Computed values

Formula	Symmetry	Case	Method	Result
WNbS2Se2	P-6m2	on the lattice of WVS2Se2	LDA	N(E) within ~0.2 eV of EF 0.605 states/eV per atom
Zr2Nb2CN3	P4mm	-	OFR2	N(E) within ~0.2 eV of EF 0.354 states/eV per atom
Ta2Hf2Ru	I4/mmm	-	r2SCAN-L	N(E) within ~0.2 eV of EF 1.130 states/eV per atom
ScW	P4/nmm	on the lattice of TiW	optB88-vdW	N(E) within ~0.2 eV of EF 0.813 states/eV per atom; average Fermi velocity 3.851 10⁵ m/s